Calculations on the (110) surface of CsBr₂ in I4/mmm (13.8 Å thin film) with LDA yield an ionization energy of 5.94 eV.
Calculations on the (0001) surface of hexagonal YH₃O₃ (5.2 Å thin film) with HSE12s yield an ionization energy of 6.85 eV.
With rev-vdW-DF2, we obtain for the (100) surface of Al5P4Sb in I-4 (4.4 Å film) an ionization energy of 5.24 eV.
Calculations on the (10-10) surface of zinc hexafluorostannate in R-3 (7.6 Å thin film) with WC yield an ionization energy of 7.97 eV.
With HSE06, we obtain for the (110) surface of Ag₂SiAs₂ in I-42d (9.6 Å thin film) an ionization energy of 5.39 eV.
With PBEsol, we obtain for the (100) surface of Sr₂TiO₃F₂ in P4/nmm (7.5 Å thin film) an ionization energy of 5.74 eV.
With r²SCAN+rVV10, we obtain for a neutral S vacancy (site 4 of 5) in a sheet of W3Mo2S10 (30-atom cell) an ionization energy of 5.87 eV.
Calculations on the (100) surface of ordered CdSe₀.₂Te₀.₈ in Imm2 (9.1 Å thin film) with PBEsol+D3 yield an ionization energy of 5.34 eV.
Calculations on the (110) surface of MnSn4Te5 in I4 (13.8 Å film) with r2SCAN (remark: not the ground state) yield an ionization energy of 4.41 eV.
Calculations on the (100) surface of Sr2CdSb2 in Cmc21 (7.1 Å film) with r2SCAN yield an ionization energy of 3.97 eV.
With HSE06, we obtain for the (100) surface of ordered AgAlS₀.₅Se₁.₅ in C2 (10.8 Å thin film) an ionization energy of 6.91 eV.
With LDA, we obtain for the (100) surface of BaAs3 in P21/c (12.9 Å film) an ionization energy of 3.62 eV.
Calculations on the (110) surface of SrCaSi in F-43m (12.9 Å film) with HSE06 yield an ionization energy of 3.33 eV.
With r²SCAN+D3(BJ)-ATM, we obtain for a sheet of Bi2OS2 an ionization energy of 5.54 eV.
Calculations on the (100) surface of Pb₃SSeTe in C2/m (19.5 Å thin film) with LDA yield an ionization energy of 4.54 eV.
Calculations on the (110) surface of KTlCl₂ in Fm-3m (10.6 Å thin film) with HSE06 yield an ionization energy of 6.34 eV.